| Compound | Symmetry | System | Functional | Remark | Result |
|---|---|---|---|---|---|
| β-Si<sub>3</sub>N<sub>4</sub>(0001) with mixed OH/NH termination (6.0 and 6.0 groups per nm², respectively) | - | reaction BuSH → SBu* + H* (by S-H scission, opening one of the surface's Si-N bonds; BuSH = butanethiol), in-plane cell area 1.50 nm², pressure of the gas 10 Pa | transition-state theory on HSE06-D3(BJ)//r2SCAN+rVV10 | r2SCAN+rVV10 missed its lab check on sticking probabilities; a higher saddle may lie on the way; a lower path may exist; the slab has a lower form; with estimated vibrations | log10 of the forward rate constant from the adsorbed state (s⁻¹) at 250 °C -12.2 |
| wurtzite aluminum nitride | - | vanadium substitutional on Al, neutral defect with 2 unpaired electrons, concentration 1 × 10²⁰ cm⁻³, directionally averaged | PBEsol (partly with r2SCAN force constants) + T-matrix and Boltzmann transport | the same calculation in r2SCAN missed its lab check; leaves out scattering by the defect's spin or reorientation | k<sub>L</sub> (T = 300 K, boundary scattering length 20 nm) 29.8 W/mK; k<sub>L</sub> (T = 300 K, boundary scattering length 100 nm) 64.1 W/mK; k<sub>L</sub> (T = 300 K, boundary scattering length 1000 nm) 109 W/mK |
| gaseous GaI3⁻ | - | doublet, anion of: gallium triiodide | ωB97X-D3(BJ) | - | distance from the gallium centre to a ligand iodine atom 2.596 Å; min ∠I-Ga-I 108 degrees; largest ∠I–Ga–I 109 degrees |
| initially bare Cu(110), after adsorbing 8.4 N per nm² | - | 0.72 nm² cell | r2SCAN+rVV10 | a rebuilt layer, which a real surface needn't reach; from a provisional projection | ⟨ICOHP⟩ of intact Cu–Cu back bonds prior to surface modification (lifted surface Cu bearing 2 added N) -0.89 eV; mean ICOHP of the surviving back bonds to copper after modification, for a lifted surface copper atom bonded to 2 of the added nitrogen atoms -0.52 eV |
| hydroxyl-covered (0001) face of alpha-Al<sub>2</sub>O<sub>3</sub> bearing 15.3 bridged OH groups per square nanometre | - | F atom (bonded to Ga; accepting an H bond from O; one of 3 alike) of intact adsorbed GaF3, surface coverage 0.73 nm⁻² | HSE06 ΔSCF on r2SCAN+rVV10 geometries | its lab check passed, but had no case like this | F 1s core-electron binding energy (CEBE) from the adsorbate-free substrate's vacuum level on a scale anchored to one measured line 689.58 eV |
| initially clean monoclinic HfO<sub>2</sub>(-111) with 10.7 × 10¹⁴ O atoms per cm² replaced, each by 2 F atoms | - | 1.31 nm² supercell | r2SCAN+rVV10 | a rebuilt layer, which a real surface needn't reach; from a provisional projection | back-bond strength as mean ICOHP before modification, Hf–O bonds that stay intact at surface Hf bonding to 1 added F -4.38 eV; ⟨ICOHP⟩ of intact Hf–O backbonds, after modification, surface Hf with 1 added F -4.58 eV |
| B20 rhodium silicide | P2<sub>1</sub>3 | at the r2SCAN equilibrium geometry | LAK + Boltzmann transport with a constant mean free path | the same calculation in r2SCAN missed its lab check; the mean Hall coefficient's sign depends on the scattering that is assumed | Hall carrier concentration n<sub>H</sub> at 295 K (from the magnitude of the mean R<sub>H</sub>) 7.68 ×10²² cm⁻³; Hall mobility μ<sub>H</sub> at 295 K per nanometer of mean free path 0.105 cm² V⁻¹ s⁻¹ |
| anatase titanium dioxide | - | Co diffusing interstitially, path: the lowest for long-range travel, charge +3 | PBEsol | a rival form or path lies close; the supercell may bias an open shell's anisotropy; not checked against measurements | strain derivative of the migration barrier for biaxial strain in the (001) plane (tensile positive) -11 meV/%; minimum strain derivative of the migration barrier over orientations, uniaxial stress along [100] (tensile strain positive) -29 meV/%; (∂E<sub>m</sub>/∂ε)_max over orientations, uniaxial stress along [100], tension positive 19 meV/% |
| single Na atom on freestanding pristine monolayer 1T-HfS<sub>2</sub> | - | at its final position after adsorption | r2SCAN+rVV10 | - | Na Bader charge 0.91 e; minimum Na–S distance 2.74 Å |
| CH<sub>2</sub>CHC(a) → CHCHC(a) + H(a) on the Al-terminated (001) face of θ-CuAl<sub>2</sub> | - | - | r2SCAN+rVV10//rev-vdW-DF2 | the same calculation in rev-vdW-DF2 missed its lab check | intrinsic activation energy of the surface step, from the adsorbed reactant 1.45 eV |
| polar Pca2₁ HfO<sub>2</sub> containing Sr on 3.12% of cation sites together with compensating O-site vacancies on 1.56% of O sites | - | biaxially strained (+1%) (111) film, single Hf<sub>31</sub>SrO<sub>63</sub> SQS, coherent polarization reversal by exchange of the polar and nonpolar spacer layers | r2SCAN | the same calculation in r2SCAN+rVV10 missed its lab check; another path to the same state is lower; real films switch at far lower fields | intrinsic coercive field for forward switching, from the steepest slope of the energy path 12.1 MV/cm; E<sub>c</sub>,int from the path's maximum slope, backward direction 10.6 MV/cm |
| gas-phase dissociative electron attachment e⁻ + BH2Et → BHEt⁻ + H | - | - | B2GP-PLYP-D3(BJ)//ωB97X-D3(BJ) | not checked against measurements; a ground state's spin is unsure | thermochemical reaction threshold ΔE(0 K) 4.32 eV |
| an isolated pair of neutral He and Mn atoms | - | lowest electronic state found, head-on collision, by centre-of-mass energy | scalar-relativistic PBE0 | not checked against measurements | r<sub>min</sub> at 1000 eV 0.2176 Å; r<sub>min</sub> at 3000 eV 0.1156 Å |
| gas-phase reaction Ru2Cl4(CO)6 → 2 RuCl2(CO)3 | - | - | r2SCAN+rVV10//PBE0-D3(BJ) | not checked against measurements | ΔH<sub>diss</sub> at 298 K 196.5 kJ/mol |
| amorphous indium gallium zinc oxide with an atomic ratio of In:Ga:Zn = 10:1:1 | - | In atom (bonded to 6 O at 2.13 to 2.29 Å), defect-free, melt-quenched sample 1 | LAK on r2SCAN geometries | such values missed their lab check, which had only other elements; a learned potential made the glass | C_Q(¹¹⁵In) -217 MHz |
| bare Si<sub>0.5</sub>Ge<sub>0.5</sub>(100) in the p(2×2) buckled-dimer reconstruction | - | AsH3 adsorbed, surface cell area 1.22 nm² | r2SCAN+rVV10 | one random arrangement of the alloy | d(As_ads–Si_surf), shortest 2.42 Å |
| a-Ga<sub>2</sub>O<sub>3</sub> | - | Ga atom (bonded to 5 O; 3.68 Å from the defect) at an O vacancy (charge 0; the missing O was bonded to 3 Ga; nearest metals Ga at 1.5 Å, Ga at 1.6 Å, Ga at 2.5 Å, Ga at 3.3 Å and Ga at 3.3 Å) | r2SCAN | such values missed their lab check; a learned potential made the glass | gallium-71 quadrupolar coupling C_Q -20.7 MHz; EFG asymmetry parameter η 0.77 |
| β-MoSi2 | P6222 | interstitial Ag | HSE06 | - | shortest Ag–Si separation, defect charge +1 2.19 Å; shortest Ag–Si separation, defect charge -1 2.22 Å |
| Si<sub>28</sub>B<sub>24</sub>N<sub>54</sub>C<sub>8</sub>H<sub>10</sub> model of amorphous SiBCN with 8 at.% hydrogen | - | reaction B-C + H2O → B-OH + H-C of one molecule with one B-C bond, at one 1.59 Å bond picked for a low transition state, with the attacked B bonded to 2 N and 1 C, and the leaving C to 3 B and 1 Si at angles of 99°, 116° and 126° to the bond, with the molecule beside it, before it reacts | r2SCAN+rVV10 | the glass is a bond-switching model | atoms-in-molecules (AIM) charge on the B undergoing attack 2.20 e; q<sub>Bader</sub>(leaving C) -2.60 e; Bader charge q of the O from the incoming molecule -1.36 e; Bader charge on the transferred H atom 0.64 e |
| H loss from adsorbed MoO<sub>2</sub>(NH<sub>2</sub>)Cl to give MoO<sub>2</sub>(NH)Cl* and H* on β-Mo<sub>2</sub>N(001) with Mo/N termination | - | - | r2SCAN+rVV10//rev-vdW-DF2 | the same calculation in rev-vdW-DF2 missed its lab check | intrinsic activation energy of the surface step, from the adsorbed reactant 1.65 eV |
| 0.25 ML O(hcp)/Ru(0001)-(2×2) | - | surface O atom (bonded to 3 Ru, and to Mo of the adsorbate; 0.4 Å above the adsorbate-free surface's top heavy atom) beside the adsorbed product of the step MoO2Cl2 → MoO2Cl* + Cl*, surface coverage 0.99 nm⁻² | PBEsol ΔSCF on r2SCAN+rVV10 geometries | its lab check passed, but had no case like this; the product may have lower forms | O 1s BE (vs. E<sub>F</sub>, one-point calibration to experiment) 530.71 eV |
| clean monoclinic WO<sub>3</sub>(001) | - | ordered monolayer of the phosphonic acid C11H25O4P (R-PO(OH)2 → RPO3H* + H*, R = 11-hydroxyundecyl, H* on a surface anion) | optB88-vdW on rev-vdW-DF2 geometries | not checked against measurements; a small difference, which magnifies errors; at one density or more, protons moved, so the layer isn't quite the equation's product | grafting energy per additional molecule between grafting densities of 1.84 and 3.69 nm⁻² (negative = favourable) -3.4 eV |
| CHCHCC/Mo(321) | - | - | rev-vdW-DF2 | - | minimum adsorbate–surface C–Mo distance 2.08 Å; longest C-C bond length in the adsorbate 1.48 Å; d(C–H) in the adsorbate 1.10 Å |
| pair of neutral Cu and Nb atoms in vacuum | - | lowest-energy state found, zero impact parameter, as a function of c.m. collision energy | scalar-relativistic PBE0 | not checked against measurements | r<sub>min</sub> at 1000 eV 0.604 Å; r<sub>min</sub> at 3000 eV 0.4255 Å |